Crystal & System & Method & Remark & Weakening of adsorption relative to the clean surface (positive if weaker) [eV] \\
\hline
CH$_3$ on Ru(0001) in the presence of preadsorbed EtCp (1.3 ligands/nm²) & 1.59 nm² cell & optB88-vdW//rev-vdW-DF2 & the same calculation in rev-vdW-DF2 missed its lab check on clean surfaces; the clean surface's cell may differ in width & 0.14 \\